Calculations on the binding of Cl⁻ to [YCl(H₂O)₇]²⁺ in aqueous solution to form [YCl₂(H₂O)₆]⁺ and H₂O with ωB97M-V/SMD//B3LYP-D4 with 12 explicit outer waters plus a DLPNO-CCSD(T) correction found without them (remark: the same calculation in ωB97M-V/SMD missed its lab check; the method's mean absolute error on like measurements is 2.3 log units; a species may have a lower form) yield a binding constant expressed as log10 K at 25 °C of -2.5.
With PBE0-D3(BJ)/SMD//B3LYP-D4 with no outer waters, we obtain for the aqueous-phase complex formation equilibrium [Ru(H₂O)₆]³⁺ + NCS⁻ ⇄ [Ru(NCS)(H₂O)₅]²⁺ + H₂O (ligand, in any protonation state: thiocyanate) (remark: the same calculation in ωB97M-V/SMD missed its lab check; the method's mean absolute error on like measurements is 8.8 log units) a binding constant expressed as log10 K at 25 °C of 16.6.
With r²SCAN-D4/SMD//B3LYP-D4 with 12 explicit outer waters, we obtain for the binding of F⁻ to [ScF(H₂O)₅]²⁺ in aqueous solution to form [ScF₂(H₂O)₄]⁺ and H₂O (remark: the same calculation in ωB97M-V/SMD missed its lab check; the method's mean absolute error on like measurements is 1.9 log units) a binding constant expressed as log10 K at 25 °C of 8.8.
Calculations on the aqueous equilibrium [Cu(NH3)(H2O)4]²⁺ + NH3 ⇌ [Cu(NH3)2(H2O)4]²⁺ with r²SCAN-D4/SMD//B3LYP-D4 with 12 explicit outer waters (remark: the same calculation in ωB97M-V/SMD missed its lab check; the method's mean absolute error on like measurements is 1.9 log units) yield a binding constant expressed as log10 K at 25 °C of 4.9.